Calculated properties

We ran r2SCAN+rVV10 on Al4Ba2CuGa3 [No. 115] and found that its density of states within about 0.4 eV of the Fermi level is 0.335 states/eV per atom.
We ran r2SCAN+D3(BJ)-ATM+SOC on the neutral V_C defect (next to 6 Ti) in C3Ti2W2 [No. 160] (supercell of 28 atoms) (remark: doubtful: the average over energy may be far from the value at the Fermi level itself, and can even change the other way) and found that its density of states within about 0.4 eV of the Fermi level is 0.449 states/eV per atom.
We ran r2SCAN+rVV10 on CrIr3 [No. 221] and found that its density of states within about 0.4 eV of the Fermi level is 0.686 states/eV per atom, its spin polarisation near the Fermi level is 33.48 % and its largest spin moment on one atom is 2.376 μB.
When the Sb_Sn defect (next to 4 Ag, 2 Cu and 8 Ni) in AgCu3Ni8Sn4 [No. 123] (1/8 substitution) is calculated with HISS, the density of states within about 0.4 eV of the Fermi level is 0.313 states/eV per atom.
We ran DFT (r2SCAN) on Ag2Al7Ca2La [No. 166] and found that its density of states within about 0.4 eV of the Fermi level is 0.383 states/eV per atom and its energy of mixing from Ca3Ag2Al7 and La3Ag2Al7 in the R-3m structure is 0.279 meV/atom.
We ran r2SCAN-L on Bi2PdSn6 [No. 157] and found that its density of states within about 0.4 eV of the Fermi level is 0.446 states/eV per atom.
When the neutral H_i defect in B2Co9Ge4 [No. 121] (supercell of 30 atoms) is calculated with DFT (r2SCAN), the density of states within about 0.4 eV of the Fermi level is 0.477 states/eV per atom, the spin polarisation near the Fermi level is -23.88 %, the net spin moment of the cell is 13.86 μB and the largest spin moment on one atom is 0.988 μB.
We ran mBEEF on CaPt2O4 [P42/mmc] and found that its density of states within about 0.4 eV of the Fermi level is 0.614 states/eV per atom.
When Ni5PdFe2 [I4/mmm] is calculated with hybrid DFT (HSE06), the density of states within about 0.4 eV of the Fermi level is 0.299 states/eV per atom, the spin polarisation near the Fermi level is -35.84 % and the largest spin moment on one atom is 3.574 μB.
When the Ba_Ca defect in CaPd4Sn2Sr [No. 187] (1/4 substitution) is calculated with hybrid DFT (HSE06), the density of states within about 0.4 eV of the Fermi level is 0.390 states/eV per atom.
We ran vdW-DF3-opt1 on Zn substituting for Pt in fluorite-type PtAl2 [Fm-3m] (25% Zn) and found that its density of states within about 0.4 eV of the Fermi level is 0.352 states/eV per atom.
We ran SCAN+rVV10 on GeN2Sc3 [No. 194] and found that its density of states within about 0.4 eV of the Fermi level is 0.216 states/eV per atom.
We ran DFT (r2SCAN) on CoRhTi4 [No. 123] and found that its density of states within about 0.4 eV of the Fermi level is 0.745 states/eV per atom.
We ran hybrid DFT (HSE06) on C2N3Nb2Ta3 [No. 156] and found that its density of states within about 0.4 eV of the Fermi level is 0.355 states/eV per atom.
We ran DFT (r2SCAN) on BiMnPd5 [No. 123] and found that its density of states within about 0.4 eV of the Fermi level is 0.430 states/eV per atom, its spin polarisation near the Fermi level is 9.79 % and its largest spin moment on one atom is 4.153 μB.
We ran DFT (LDA) on the Sb_Pt defect (site 1 of 2) in Ni3Ti-type Pt3Ti (1/24 substitution) and found that its density of states within about 0.4 eV of the Fermi level is 0.660 states/eV per atom.
When B6Nb2TiV2 [No. 65] is calculated with DFT-PBEsol, the density of states within about 0.4 eV of the Fermi level is 0.261 states/eV per atom.
We ran r2SCAN+SOC on the In_Al defect (site 2 of 7) in Al4W [No. 8] (1/24 substitution) and found that its density of states within about 0.4 eV of the Fermi level is 0.302 states/eV per atom.
When the neutral O_i defect in AlMo2W [No. 131] (supercell of 32 atoms) is calculated with DFT-PBEsol, the density of states within about 0.4 eV of the Fermi level is 0.456 states/eV per atom.
We ran hybrid DFT (HSE06) on Ti substituting for Pd (site 2 of 2) in D022 NbPd3 [I4/mmm] (1 in 27) and found that its density of states within about 0.4 eV of the Fermi level is 0.485 states/eV per atom.
When the Li_Cu defect in Al4CuRh3 [No. 47] (1/4 substitution) is calculated with optPBE-vdW, the density of states within about 0.4 eV of the Fermi level is 0.354 states/eV per atom.
We ran DFT-PBEsol on vanadium at the tantalum position in Re3S4TaTe4 [No. 160] (1/4 substitution) and found that its density of states within about 0.4 eV of the Fermi level is 0.419 states/eV per atom.
We ran HISS on B7CSc4 [No. 25] (intermediate defect pair) and found that its density of states within about 0.4 eV of the Fermi level is 0.205 states/eV per atom.
When the Au_Hg defect in BaHg2 [No. 74] (1/16 substitution) is calculated with DFT-PBEsol, the density of states within about 0.4 eV of the Fermi level is 0.689 states/eV per atom.
We ran hybrid DFT (HSE06) on the Al_Li defect in perovskite EuH3Li (1/7 substitution) and found that its density of states within about 0.4 eV of the Fermi level is 0.108 states/eV per atom, its spin polarisation near the Fermi level is 83.30 %, its net spin moment of the cell is 50.97 μB and its largest spin moment on one atom is 6.959 μB.
We ran AM05 on Pt substituting for Mo (site 1 of 2) in MoN [P31c] (1 in 24) and found that its density of states within about 0.4 eV of the Fermi level is 0.386 states/eV per atom.
When Nb3ZnMg2 [P4/mmm] is calculated with MGGAC, the density of states within about 0.4 eV of the Fermi level is 0.633 states/eV per atom.
We ran DFT (r2SCAN) on CrCuO4 [No. 63] and found that its density of states within about 0.4 eV of the Fermi level is 0.303 states/eV per atom, its spin polarisation near the Fermi level is -96.05 % and its largest spin moment on one atom is 0.653 μB.
When a neutral Ba vacancy in BaNi3Zn2 [P6/mmm] (36-atom cell) is calculated with HISS, the density of states within about 0.4 eV of the Fermi level is 0.257 states/eV per atom.
When the neutral Ta_i defect in HfS6TaZr [No. 149] (supercell of 27 atoms) is calculated with HSE06+D3(BJ), the density of states within about 0.4 eV of the Fermi level is 0.255 states/eV per atom.
When GaMoO4 [No. 109] is calculated with optB88-vdW, the density of states within about 0.4 eV of the Fermi level is 0.206 states/eV per atom, the spin polarisation near the Fermi level is 23.45 % and the largest spin moment on one atom is 0.665 μB.
We ran r2SCAN+rVV10 on the Co_Fe defect in FeIrV6 [No. 200] (1/4 substitution) and found that its density of states within about 0.4 eV of the Fermi level is 0.717 states/eV per atom.